1. wurtzite GaN in P63mc, B on Ga's site next to Ca on Ga's site, charge 0, spin 1/2, about Cs symmetry, nucleus: Ga with 4 N at 1.95 Å, 3.46 Å from the atom with the most spin: HSE06 (remark: the isotropic part lacks core polarization) isotropic ⁶⁹Ga hyperfine coupling a -8.88 MHz, axial ⁶⁹Ga hyperfine coupling b (A∥ = a + 2b) 0.48 MHz